Relaxed structures from a DFT study of these cases:
- an O vacancy with added NH near the interface of monoclinic HfO2(001) on amorphous SiO2
- an O vacancy near the interface of monoclinic HfO2(001) on amorphous SiO2

They can include metastable forms and reference structures, such as a clean host or a free molecule. Learned potentials proposed many of the starting structures, and made any amorphous part.

A periodic cell (HHf50NO177Si39, charge +3, net moment 1 μB), relaxed in r2SCAN:
268
Lattice="11.4649 0 0 0.1224 11.5557 0 0 0 26.6217" pbc="T T T"
O 0.53 4.079 0.049
O 10.505 1.837 0.108
O 2.848 8.647 0.105
O 7.931 8.823 0.128
O 3.421 11.309 0.063
O 1.157 6.735 0.207
O 6.169 4.168 0.289
O 2.76 2.276 0.492
O 9.635 5.285 0.524
O 0.547 9.325 0.485
O 7.359 0.321 0.667
O 5.425 7.008 0.757
Hf 5.463 11.384 0.819
Hf 3.513 6.771 0.948
Hf 9.977 8.982 0.991
Hf 0.794 2.232 1.213
Hf 7.774 4.459 1.241
Hf 9.214 0.77 1.438
Hf 4.736 3.207 1.369
Hf 0.13 5.568 1.582
Hf 2.352 10.076 1.558
O 3.596 4.879 1.732
Hf 6.817 7.939 1.681
O 1.172 0.302 1.779
O 8.28 2.616 1.77
O 5.87 9.689 1.899
O 10.628 7.338 2.006
O 5.496 1.415 2.332
O 10.149 10.659 2.418
O 0.908 3.744 2.549
O 7.741 6.131 2.464
O 3.275 8.352 2.575
O 10.779 1.718 2.726
O 8.611 8.643 2.727
O 3.914 10.981 2.671
O 6.299 3.981 2.812
O 1.682 6.253 2.818
O 3.57 2.831 3.22
O 10.322 5.092 3.225
O 8.136 0.519 3.26
O 1.254 9.724 3.297
O 5.887 7.554 3.507
Hf 7.146 2.262 3.688
Hf 2.62 4.594 3.697
Hf 9.491 6.947 3.719
Hf 4.834 9.314 3.742
Hf 0.33 11.539 3.675
Hf 3.965 1.036 4.033
Hf 1.772 7.9 4.149
Hf 8.659 10.267 4.109
Hf 10.857 3.336 4.158
Hf 6.317 5.654 4.175
O 1.945 0.761 4.401
O 8.851 3.015 4.489
O 4.319 5.367 4.467
O 6.645 10.01 4.456
O 11.224 7.539 4.569
O 5.858 1.288 5.021
O 1.312 3.609 5.1
O 8.22 5.904 5.118
O 10.545 10.527 5.062
O 3.65 8.22 5.166
O 11.152 1.445 5.327
O 4.348 10.698 5.324
O 6.599 3.753 5.38
O 2.059 6.051 5.415
O 8.939 8.366 5.372
O 3.593 2.013 5.908
O 8.27 11.28 5.927
O 10.494 4.359 5.958
O 1.366 8.927 5.962
O 5.955 6.551 6.059
Hf 1.59 1.716 6.288
Hf 8.472 4.04 6.348
Hf 6.269 10.938 6.292
Hf 3.929 6.333 6.373
Hf 10.84 8.599 6.35
Hf 9.897 0.401 6.711
Hf 5.32 2.726 6.713
Hf 0.765 5.039 6.787
Hf 7.694 7.326 6.788
Hf 3.109 9.631 6.755
O 2.117 11.411 7.039
O 8.966 2.223 7.126
O 4.349 4.501 7.133
O 6.689 9.094 7.09
O 11.311 6.831 7.241
O 6.207 1.025 7.653
O 1.648 3.329 7.713
O 10.88 10.257 7.661
O 8.566 5.63 7.778
O 3.992 7.923 7.775
O 0.091 1.278 7.945
O 4.77 10.502 7.929
O 7.004 3.609 7.993
O 2.435 5.891 8.045
O 9.344 8.179 8.019
O 8.83 0.079 8.517
O 4.285 2.41 8.55
O 11.155 4.689 8.643
O 2.035 9.288 8.594
O 6.66 7.022 8.698
Hf 7.908 1.862 8.902
Hf 5.66 8.788 8.938
Hf 1.074 11.103 8.879
Hf 3.318 4.169 8.961
Hf 10.224 6.502 9.068
Hf 4.7 0.577 9.286
Hf 9.373 9.819 9.344
Hf 0.148 2.866 9.371
Hf 7.091 5.187 9.435
Hf 2.472 7.487 9.434
O 2.7 0.247 9.655
O 7.381 9.559 9.693
O 9.629 2.43 9.882
O 5.066 4.888 9.861
O 0.501 7.107 9.941
O 11.265 10.093 10.233
O 6.584 0.837 10.255
O 2.035 3.118 10.301
O 8.957 5.385 10.422
O 4.387 7.721 10.421
O 0.453 0.966 10.535
O 7.324 3.29 10.537
O 5.14 10.214 10.516
O 2.776 5.573 10.65
O 9.626 7.945 10.698
O 4.314 1.573 11.104
O 8.964 10.966 11.118
O 2.085 8.767 11.191
O 11.27 3.798 11.302
Hf 2.308 1.159 11.527
O 6.689 6.084 11.518
Hf 9.214 3.631 11.607
Hf 4.695 5.908 11.633
Hf 7.069 10.48 11.579
Hf 11.462 8.351 11.695
Hf 10.602 0.032 11.844
Hf 6.127 2.202 11.793
Hf 1.598 4.488 11.992
Hf 3.951 9.444 11.951
Hf 8.366 7.031 12.343
O 7.461 8.747 12.329
O 2.985 11.054 12.305
O 4.962 3.838 12.506
O 1.523 7.248 12.615
O 9.626 1.669 12.819
O 10.933 9.899 12.751
O 7.197 0.683 12.884
O 2.522 2.842 12.881
O 0.702 0.667 13.143
O 7.597 3.092 13.054
O 9.419 4.929 13.104
O 10.436 7.148 13.136
O 4.107 7.711 13.077
O 5.456 10.505 13.093
O 3.213 5.449 13.231
Si 3.987 3.05 13.567
O 0.587 5.089 13.565
Si 2.767 6.955 13.645
O 4.758 1.567 13.66
Si 8.231 1.723 13.663
Si 10.604 5.684 13.921
Si 5.039 0.019 14.28
O 8.037 6.905 14.317
O 1.588 9.848 14.287
Si 0.829 11.316 14.481
O 3.87 3.571 15.054
O 2.339 7.432 15.134
O 3.938 10.973 15.105
O 10.795 11.06 15.095
O 8.19 1.692 15.285
O 6.154 0.219 15.415
O 10.482 5.455 15.523
O 8.937 9.109 15.482
Si 1.583 8.824 15.555
O 1.555 0.463 15.697
Si 8.188 7.671 15.71
O 11.491 8.633 15.916
Si 10.318 9.774 15.98
Si 6.893 1.376 16.252
O 6.713 7.883 16.343
Si 2.897 11.139 16.32
O 5.978 2.729 16.427
Si 4.596 3.569 16.479
O 2.386 9.635 16.726
O 4.803 5.168 16.802
O 8.955 6.882 16.933
Si 10.222 5.891 17.065
O 3.53 3.023 17.548
O 10.149 10.273 17.49
O 3.448 0.361 17.558
O 11.527 6.672 17.63
O 7.197 0.797 17.727
O 4.554 7.734 17.673
Si 6.084 8.338 17.734
Si 4.091 6.207 17.821
O 6.328 9.906 17.883
O 2.54 6.034 18.053
O 9.995 4.713 18.204
Si 3.085 1.71 18.386
O 1.514 1.714 18.702
Si 7.03 11.096 18.74
Si 1.137 6.415 18.789
O 6.666 7.64 19.105
Si 10.048 10.572 19.059
N 4.932 5.562 19.25
O 10.752 0.357 19.396
O 8.457 10.696 19.405
H 4.668 4.649 19.629
O 4.007 1.788 19.7
Si 10.703 4.379 19.663
O 0.658 5.168 19.691
O 1.36 7.718 19.689
Si 0.368 1.465 19.831
O 10.986 2.827 19.943
O 10.747 9.37 19.898
O 5.918 11.382 19.875
Si 6.237 6.448 20.067
O 7.428 5.446 20.343
Si 0.719 8.941 20.516
O 1.812 10.147 20.473
Si 4.818 0.805 20.699
O 9.827 4.871 20.944
O 1.15 1.023 21.203
O 5.391 6.801 21.405
O 5.866 1.72 21.514
O 3.658 0.039 21.563
Si 8.379 5.018 21.602
Si 2.175 11.27 21.6
O 5.242 4.196 21.923
O 0.502 8.526 22.072
O 7.767 3.616 22.187
Si 6.268 3.001 22.383
Si 5.016 5.68 22.552
O 8.299 6.233 22.699
O 1.698 10.643 23.043
O 3.53 5.8 23.088
Si 0.738 9.36 23.434
O 6.003 5.837 23.808
O 6.053 2.502 23.911
Si 7.382 6.626 24.004
O 10.793 9.831 24.059
O 7.034 8.174 24.295
O 10.073 0.715 24.353
O 11.223 2.985 24.407
O 1.697 4.674 24.356
O 8.258 10.386 24.496
O 3.527 1.432 24.567
Si 3.202 5.173 24.563
O 1.346 8.397 24.584
O 10.694 5.497 24.751
Si 9.766 10.784 24.828
Si 4.799 2.431 24.909
O 4.134 3.896 24.948
Si 0.32 4.357 25.059
Si 11.079 1.614 25.193
O 8.127 6.035 25.316
Si 7.259 9.415 25.331
O 1.107 1.039 25.635
O 3.434 6.241 25.693
Si 9.675 6.206 25.777
O 5.991 10.282 25.82
Si 2.735 1.086 25.939
O 10.128 7.717 26.01
Si 1.355 8.214 26.181
O 5.19 1.827 26.384
O 9.838 10.814 26.476

A periodic cell (HHf50NO177Si39, charge +4), relaxed in r2SCAN:
268
Lattice="11.4649 0 0 0.1224 11.5557 0 0 0 26.6217" pbc="T T T"
O 0.549 4.072 0.048
O 10.508 1.812 0.095
O 2.878 8.631 0.122
O 7.939 8.81 0.116
O 3.473 11.307 0.096
O 1.161 6.738 0.179
O 6.135 4.12 0.264
O 2.794 2.266 0.53
O 0.575 9.306 0.492
O 7.442 0.249 0.629
O 9.657 5.259 0.551
Hf 5.642 11.373 0.718
O 5.402 6.93 0.825
Hf 9.987 8.985 0.987
Hf 3.472 6.763 1.056
Hf 0.786 2.212 1.214
Hf 7.755 4.469 1.217
Hf 9.157 0.762 1.399
Hf 4.7 3.162 1.406
Hf 0.125 5.552 1.587
Hf 2.402 10.088 1.568
Hf 6.814 7.947 1.669
O 1.189 0.29 1.782
O 8.282 2.651 1.763
O 3.585 4.847 1.757
O 5.845 9.684 1.882
O 10.646 7.336 2.008
O 5.472 1.409 2.363
O 7.75 6.129 2.45
O 10.136 10.658 2.406
O 0.913 3.75 2.547
O 3.29 8.336 2.593
O 10.801 1.724 2.724
O 8.601 8.638 2.715
O 6.291 3.995 2.795
O 1.715 6.269 2.788
O 3.873 10.943 2.774
O 10.345 5.1 3.239
O 8.153 0.539 3.281
O 3.563 2.826 3.265
O 1.256 9.715 3.301
O 5.91 7.562 3.508
Hf 7.131 2.26 3.676
Hf 2.611 4.585 3.706
Hf 9.492 6.948 3.709
Hf 0.326 11.534 3.66
Hf 4.839 9.319 3.76
Hf 3.966 1.015 4.048
Hf 10.855 3.321 4.149
Hf 8.663 10.275 4.095
Hf 6.319 5.652 4.159
Hf 1.766 7.906 4.158
O 1.933 0.761 4.413
O 6.648 10.027 4.447
O 8.844 3.03 4.475
O 4.316 5.388 4.452
O 11.225 7.541 4.572
O 5.862 1.285 5.037
O 1.305 3.593 5.108
O 8.218 5.903 5.108
O 10.551 10.515 5.06
O 3.648 8.219 5.177
O 11.138 1.441 5.324
O 6.586 3.753 5.366
O 2.05 6.036 5.407
O 8.934 8.361 5.363
O 4.356 10.683 5.367
O 3.592 1.974 5.95
O 8.277 11.264 5.932
O 10.489 4.35 5.964
O 1.373 8.891 6.008
O 5.955 6.54 6.061
Hf 1.583 1.697 6.286
Hf 8.467 4.041 6.327
Hf 10.834 8.596 6.346
Hf 6.277 10.94 6.295
Hf 3.932 6.331 6.356
Hf 9.899 0.402 6.7
Hf 5.323 2.721 6.706
Hf 0.755 5.027 6.775
Hf 7.691 7.327 6.775
Hf 3.119 9.623 6.775
O 2.082 11.369 7.035
O 8.957 2.223 7.114
O 4.322 4.488 7.113
O 6.675 9.085 7.085
O 11.302 6.819 7.239
O 6.209 1.021 7.66
O 1.648 3.326 7.716
O 10.884 10.254 7.669
O 8.562 5.635 7.766
O 3.991 7.905 7.786
O 0.086 1.278 7.941
O 4.769 10.498 7.945
O 7 3.616 7.978
O 2.425 5.893 8.041
O 9.343 8.182 8.012
O 8.835 0.091 8.511
O 4.333 2.433 8.581
O 11.164 4.691 8.657
O 6.661 7.029 8.707
O 2.09 9.294 8.724
Hf 7.903 1.869 8.89
Hf 3.308 4.147 8.943
Hf 5.66 8.789 8.937
Hf 1.073 11.094 8.881
Hf 10.217 6.494 9.052
Hf 4.703 0.575 9.28
Hf 9.372 9.836 9.317
Hf 0.141 2.852 9.362
Hf 7.09 5.185 9.412
Hf 2.46 7.428 9.416
O 2.69 0.337 9.583
O 7.386 9.588 9.666
O 5.046 4.916 9.844
O 9.62 2.431 9.883
O 0.476 7.154 9.956
O 11.267 10.071 10.249
O 6.592 0.848 10.259
O 2.038 3.086 10.295
O 8.951 5.373 10.393
O 0.444 0.954 10.526
O 7.306 3.3 10.527
O 4.349 7.749 10.455
O 5.164 10.221 10.512
O 2.74 5.558 10.645
O 9.559 7.954 10.701
O 4.316 1.512 11.136
O 8.974 10.98 11.099
O 11.268 3.756 11.316
Hf 2.308 1.128 11.503
O 6.674 6.068 11.527
O 2.068 8.465 11.533
Hf 9.202 3.646 11.596
Hf 4.691 5.883 11.62
Hf 7.086 10.517 11.55
Hf 11.307 8.389 11.692
Hf 6.126 2.208 11.792
Hf 10.591 0.076 11.856
Hf 1.596 4.43 11.975
Hf 4.07 9.432 12.002
O 2.86 10.884 12.078
O 7.365 8.753 12.3
Hf 8.296 7.048 12.375
O 4.927 3.833 12.488
O 1.621 7.433 12.496
O 9.627 1.686 12.836
O 10.865 9.934 12.764
O 7.202 0.698 12.884
O 2.513 2.807 12.885
O 7.6 3.109 13.043
O 0.729 0.657 13.135
O 9.429 4.976 13.067
O 4.152 7.695 13.136
O 5.444 10.548 13.091
O 3.171 5.464 13.197
O 10.388 7.223 13.162
O 0.611 5.285 13.445
Si 3.976 3.036 13.573
O 4.768 1.573 13.668
Si 8.227 1.743 13.678
Si 2.811 6.957 13.674
Si 10.601 5.738 13.895
Si 5.05 0.042 14.31
O 7.991 6.932 14.328
O 1.558 9.854 14.278
Si 0.817 11.328 14.492
O 3.851 3.586 15.04
O 2.249 7.425 15.097
O 3.912 10.991 15.067
O 10.777 11.091 15.093
O 8.174 1.714 15.293
O 6.16 0.22 15.437
O 10.51 5.445 15.48
O 8.922 9.132 15.459
Si 1.548 8.84 15.557
O 1.547 0.465 15.703
Si 8.183 7.694 15.73
O 11.463 8.669 15.929
Si 10.288 9.809 15.985
Si 6.882 1.399 16.276
Si 2.897 11.143 16.318
O 5.952 2.739 16.408
O 6.734 7.9 16.394
Si 4.577 3.6 16.477
O 2.395 9.632 16.703
O 4.778 5.19 16.757
O 9.003 6.891 16.897
Si 10.258 5.886 17.033
O 3.465 0.365 17.538
O 3.509 3.022 17.525
O 10.105 10.305 17.488
O 0.113 6.652 17.568
O 7.189 0.822 17.746
O 4.558 7.741 17.664
Si 6.072 8.36 17.776
Si 4.142 6.195 17.872
O 6.311 9.939 17.88
O 2.569 6.022 18.031
O 10.016 4.716 18.168
Si 3.08 1.713 18.372
O 1.508 1.683 18.678
Si 1.172 6.412 18.754
Si 7.017 11.111 18.755
Si 10.03 10.582 19.068
O 6.64 7.709 19.166
N 4.934 5.622 19.292
O 10.736 0.365 19.398
O 8.443 10.706 19.42
Si 10.712 4.391 19.638
O 1.367 7.739 19.626
O 3.992 1.79 19.689
H 4.665 4.72 19.678
O 0.66 5.191 19.673
Si 0.364 1.468 19.816
O 11.001 2.84 19.913
O 10.744 9.373 19.884
O 5.913 11.399 19.892
Si 6.192 6.485 20.1
O 7.425 5.514 20.365
O 1.802 10.162 20.447
Si 0.727 8.94 20.479
Si 4.796 0.817 20.701
O 9.823 4.87 20.912
O 1.141 1.035 21.193
O 5.818 1.741 21.535
O 5.471 6.866 21.516
O 3.64 0.048 21.563
Si 8.379 5.016 21.58
Si 2.16 11.278 21.581
O 5.231 4.234 21.957
O 0.545 8.494 22.034
O 7.76 3.604 22.139
Si 6.257 3.027 22.371
Si 5.043 5.72 22.594
O 8.342 6.164 22.752
O 1.679 10.644 23.023
O 3.558 5.86 23.148
Si 0.751 9.337 23.393
O 6.071 2.547 23.918
O 6.016 5.806 23.878
Si 7.411 6.573 24.026
O 10.779 9.759 23.997
O 10.143 0.668 24.327
O 1.686 4.706 24.346
O 7.114 8.136 24.276
O 11.261 2.956 24.405
O 8.275 10.392 24.497
O 3.567 1.432 24.607
Si 3.193 5.177 24.574
O 1.377 8.412 24.573
O 10.678 5.462 24.76
Si 9.805 10.742 24.793
Si 4.826 2.455 24.913
O 4.111 3.9 24.974
Si 0.322 4.337 25.056
Si 11.109 1.583 25.191
Si 7.281 9.389 25.296
O 8.116 5.994 25.381
O 1.143 1.045 25.675
O 5.962 10.194 25.741
O 3.377 6.207 25.773
Si 9.677 6.172 25.797
Si 2.772 1.074 25.976
O 10.13 7.686 26.019
Si 1.394 8.228 26.164
O 5.244 1.837 26.384
O 9.931 10.752 26.434

A periodic cell (HHf50NO177Si39), relaxed in HSE06:
268
Lattice="11.4649 0 0 0.1224 11.5557 0 0 0 26.6217" pbc="T T T"
O 10.507 1.836 0.106
O 0.547 4.084 0.052
O 2.883 8.647 0.092
O 7.951 8.84 0.11
O 3.462 11.325 0.094
O 1.187 6.74 0.214
O 6.16 4.155 0.31
O 2.788 2.299 0.513
O 9.656 5.294 0.538
O 0.596 9.313 0.512
O 7.462 0.265 0.619
Hf 5.696 11.409 0.679
O 5.457 7.022 0.764
Hf 3.547 6.787 0.956
Hf 10.007 9.02 0.977
Hf 0.792 2.236 1.224
Hf 7.762 4.494 1.247
Hf 9.13 0.796 1.407
Hf 4.731 3.197 1.393
Hf 0.138 5.589 1.589
Hf 2.412 10.103 1.554
Hf 6.826 7.997 1.678
O 1.201 0.319 1.781
O 8.317 2.692 1.815
O 3.621 4.905 1.762
O 5.86 9.737 1.889
O 10.638 7.358 2.01
O 5.475 1.453 2.363
O 10.132 10.696 2.4
O 0.914 3.78 2.544
O 7.75 6.171 2.462
O 3.289 8.361 2.568
O 10.828 1.75 2.739
O 8.623 8.672 2.722
O 6.309 4.024 2.826
O 1.686 6.275 2.824
O 3.86 10.966 2.786
O 3.548 2.856 3.228
O 10.335 5.121 3.234
O 8.148 0.562 3.283
O 1.252 9.741 3.271
O 5.894 7.586 3.492
Hf 0.219 0.004 3.655
Hf 7.149 2.295 3.688
Hf 2.626 4.62 3.698
Hf 9.499 6.972 3.712
Hf 4.84 9.352 3.748
Hf 3.974 1.056 4.032
Hf 1.773 7.936 4.133
Hf 8.669 10.305 4.1
Hf 10.862 3.356 4.159
Hf 6.32 5.693 4.177
O 1.94 0.793 4.411
O 8.859 3.042 4.51
O 4.326 5.393 4.481
O 6.659 10.034 4.459
O 11.231 7.56 4.57
O 5.865 1.322 5.035
O 10.547 10.559 5.046
O 1.309 3.642 5.101
O 8.22 5.935 5.118
O 3.646 8.255 5.159
O 11.157 1.471 5.337
O 4.383 10.725 5.349
O 6.609 3.783 5.386
O 2.071 6.079 5.417
O 8.958 8.388 5.373
O 3.598 2.049 5.901
O 1.366 8.974 5.92
O 8.283 11.303 5.923
O 10.501 4.385 5.959
O 5.96 6.596 6.05
Hf 1.597 1.741 6.284
Hf 8.485 4.059 6.348
Hf 10.856 8.622 6.343
Hf 6.286 10.964 6.295
Hf 3.932 6.36 6.377
Hf 9.906 0.423 6.712
Hf 5.32 2.756 6.717
Hf 3.109 9.658 6.746
Hf 0.775 5.068 6.79
Hf 7.703 7.351 6.792
O 2.137 11.447 7.039
O 8.972 2.239 7.134
O 4.368 4.536 7.142
O 6.717 9.126 7.102
O 11.318 6.859 7.24
O 10.878 10.28 7.644
O 6.208 1.051 7.657
O 1.649 3.356 7.71
O 8.571 5.657 7.771
O 4.001 7.96 7.766
O 0.104 1.29 7.948
O 4.787 10.519 7.93
O 7.022 3.625 7.993
O 2.45 5.916 8.042
O 9.356 8.193 8.033
O 8.827 0.082 8.517
O 4.279 2.432 8.533
O 2.009 9.301 8.508
O 11.154 4.708 8.618
O 6.666 7.035 8.679
Hf 7.911 1.872 8.902
Hf 5.667 8.806 8.939
Hf 1.086 11.112 8.872
Hf 3.322 4.206 8.974
Hf 10.231 6.512 9.069
Hf 4.701 0.598 9.282
Hf 0.156 2.894 9.373
Hf 7.096 5.206 9.438
Hf 9.377 9.832 9.359
Hf 2.489 7.553 9.456
O 2.705 0.259 9.659
O 7.39 9.538 9.727
O 9.635 2.437 9.871
O 5.092 4.89 9.864
O 0.528 7.097 9.928
O 11.255 10.134 10.2
O 6.584 0.843 10.253
O 2.014 3.182 10.3
O 8.959 5.378 10.399
O 4.424 7.738 10.388
O 0.462 0.99 10.545
O 7.335 3.291 10.53
O 5.136 10.228 10.512
O 2.832 5.6 10.641
O 9.694 7.912 10.728
O 4.313 1.627 11.058
O 2.108 8.826 11.11
O 8.967 10.95 11.137
O 11.248 3.869 11.254
Hf 2.317 1.207 11.518
O 6.71 6.115 11.513
Hf 9.213 3.624 11.588
Hf 4.705 5.919 11.631
Hf 7.059 10.455 11.602
Hf 0.112 8.243 11.714
Hf 6.124 2.198 11.792
Hf 10.753 11.53 11.831
Hf 3.852 9.46 11.896
Hf 1.545 4.593 12.034
O 3.018 11.136 12.332
Hf 8.404 7.025 12.384
O 7.521 8.755 12.369
O 5.003 3.856 12.497
O 1.458 6.866 12.582
O 11.013 9.832 12.707
O 9.629 1.645 12.799
O 2.53 2.886 12.832
O 7.197 0.669 12.878
O 7.607 3.068 13.038
O 4.005 7.694 12.99
O 9.342 4.937 13.091
O 5.451 10.501 13.086
O 0.683 0.647 13.153
O 10.474 7.064 13.18
O 3.28 5.379 13.281
Si 3.982 3.096 13.535
O 4.775 1.595 13.58
Si 8.239 1.702 13.645
Si 2.716 6.874 13.594
O 0.462 4.773 13.656
Si 10.577 5.576 13.943
Si 5.025 0.054 14.226
O 1.601 9.825 14.268
O 8.04 6.917 14.355
Si 0.812 11.276 14.466
O 3.841 3.452 15.058
O 2.315 7.413 15.065
O 10.773 11 15.058
O 3.905 11.071 15.062
O 8.181 1.685 15.268
O 6.119 0.26 15.382
O 10.401 5.382 15.544
Si 1.623 8.803 15.537
O 8.971 9.064 15.564
O 1.491 0.406 15.719
Si 8.189 7.64 15.768
O 11.546 8.638 15.957
Si 10.351 9.747 16.009
Si 6.869 1.398 16.23
Si 2.889 11.14 16.296
O 5.98 2.756 16.426
O 6.734 7.883 16.401
Si 4.582 3.598 16.469
O 4.709 5.186 16.694
O 2.46 9.61 16.678
O 8.943 6.827 16.978
Si 10.2 5.826 17.083
O 3.542 3.007 17.549
O 10.228 10.298 17.504
O 3.41 0.352 17.55
O 11.513 6.603 17.611
O 7.181 0.782 17.69
O 4.551 7.703 17.66
Si 6.057 8.31 17.786
Si 4.14 6.146 17.889
O 6.301 9.896 17.893
O 2.54 6.025 17.999
O 9.997 4.646 18.219
Si 3.076 1.708 18.372
O 1.504 1.721 18.699
Si 1.163 6.376 18.745
Si 7.025 11.086 18.712
Si 10.062 10.58 19.068
O 6.622 7.672 19.174
N 4.893 5.6 19.295
O 10.747 0.37 19.426
O 8.466 10.7 19.363
O 1.323 7.704 19.633
O 3.975 1.744 19.698
Si 10.711 4.367 19.681
H 4.616 4.71 19.682
O 0.661 5.159 19.686
Si 0.384 1.462 19.845
O 10.749 9.388 19.928
O 5.955 11.406 19.876
O 11.016 2.823 19.999
Si 6.136 6.424 20.076
O 7.409 5.476 20.346
Si 0.728 8.91 20.497
O 1.825 10.113 20.453
Si 4.82 0.797 20.689
O 9.815 4.862 20.938
O 1.184 0.989 21.193
O 5.824 1.741 21.516
O 5.539 6.855 21.54
O 3.802 11.549 21.549
Si 8.35 5.019 21.568
Si 2.2 11.229 21.58
O 5.244 4.225 21.983
O 0.554 8.474 22.052
O 7.76 3.596 22.151
Si 6.258 3.017 22.379
Si 5.067 5.727 22.594
O 8.325 6.176 22.725
O 1.723 10.601 23.017
O 3.567 5.843 23.116
Si 0.754 9.328 23.408
O 6.061 2.489 23.904
O 6.025 5.815 23.89
Si 7.413 6.599 24.011
O 10.786 9.812 23.951
O 10.142 0.698 24.335
O 7.13 8.161 24.263
O 11.257 2.978 24.418
O 1.712 4.691 24.351
O 8.291 10.406 24.494
O 3.538 1.43 24.59
Si 3.222 5.181 24.562
O 1.342 8.406 24.597
O 10.713 5.489 24.765
Si 9.817 10.763 24.802
Si 4.81 2.435 24.903
O 4.135 3.888 24.928
Si 0.344 4.355 25.065
Si 11.106 1.607 25.21
O 8.156 6.027 25.337
Si 7.287 9.411 25.297
O 1.14 1.069 25.676
O 3.451 6.216 25.718
O 5.958 10.197 25.717
Si 9.7 6.208 25.791
Si 2.775 1.094 25.982
O 10.157 7.714 26.017
Si 1.386 8.219 26.195
O 5.215 1.832 26.37
O 9.979 10.761 26.419
